Computed values

Formula  System  Theory  Remark  Result
interstitial hydrogen near the interface between amorphous Al<sub>2</sub>O<sub>3</sub> and the underlying amorphous InGaZn<sub>4</sub>O<sub>7</sub>  4.4 Å into the amorphous InGaZn4O7 from interface 2, bonded to 1 O at charge +1, bonded to 1 In + 1 Zn at charge -1  HSE06  one site in one model; its depth differs with its charge  net spin polarization N↑ − N↓ in charge state -1 0.00 μB; shortest bond distance from the H atom, to a neighbouring Zn, charge state -1 1.732 Å; atomic charge of H in the intrinsic atomic orbital basis, charge state -1 -0.36 e
the gas-phase dissociative ionization e⁻ + SiOClBr → SiOCl⁺ + Br + 2 e⁻  -  PBE0-D3(BJ)//ωB97X-D3(BJ)  not checked against measurements  thermochemical threshold at 0 K 13.00 eV
solid Mo(C5Me5)(CH2SiMe3)O2 (CH2SiMe3 has SMILES C[Si](C)(C)[CH2-])  molecular crystal, space group Pnma, 4 formula units per primitive cell, hypothetical packing copied from the W analogue  r2SCAN+rVV10//rev-vdW-DF2  the same calculation in rev-vdW-DF2 missed its lab check on differences between like compounds  static sublimation energy without vibrational contributions 129.0 kJ mol⁻¹; estimated sublimation enthalpy ΔH<sub>sub</sub> at 298 K (static ΔE<sub>sub</sub> − 2RT) 124.0 kJ mol⁻¹
gas-phase ion-pair formation e⁻ + TaO(OMe) → TaO⁻ + OCH3⁺ (rearranged) + e⁻  -  PBE0-D3(BJ)//ωB97X-D3(BJ)  not checked against measurements  thermochemical threshold at 0 K 10.99 eV